DFT results

compound  system  functional  remark  ε(-1/-2) − E$_{VBM}$, In$_{0.5}$Ga$_{0.5}$As [eV]
Ga vacancy near the Al$_{2}$O$_{3}$/As-terminated In$_{0.5}$Ga$_{0.5}$As(001) interface  5.4 Å beneath the top (001) surface of In$_{0.5}$Ga$_{0.5}$As, As-terminated, in contact with Al$_{2}$O$_{3}$, interface 1  HSE  one site in one model; one charge is only metastable; this method missed its lab check  0.60